First-principles data

| Formula | Space group | System | Theory | Result |
|---|---|---|---|---|
| GeSi5 | P3m1 | -0.75% biaxial strain in the (0001) plane | GFN1-xTB (tight binding) | computed bandgap 0.42 eV |
| KSr2O6I | R-3 | - | DFT (LDA) | hole effective mass m_h* harmonically averaged over directions 2.423 m0; elastic tensor component C11 141.5 GPa; elastic tensor component C12 65.61 GPa; elastic tensor component C13 33.61 GPa; elastic tensor component C33 108.2 GPa |
| C₄O₆ | P2₁/c | under 8 GPa pressure | r2SCAN+D3(BJ) | unit-cell parameter a 4.367 Å; unit-cell parameter b 5.292 Å; c lattice constant 8.384 Å; density 2.704 g/cm^3; mean distance to the closest neighbouring atom 1.274 Å; shortest center-to-vertex distance in the O coordination polyhedron 1.186 Å |
| CdI2-type HfSe₂ | - | under +2.4% shear between [11̄00] and [112̄0] | PET-MAD-S 1.6+D3(BJ) (machine-learned potential) | directionally averaged lattice thermal conductivity κ_L at 300 K 5.967 W/m-K; κ_lat ⊥ c at 300 K 8.134 W/m-K; κ_ph ∥ c at 300 K 1.635 W/m-K; lattice thermal conductivity (κ_xx + κ_yy + κ_zz)/3 at 300 K with one isotope per element 6.017 W/m-K |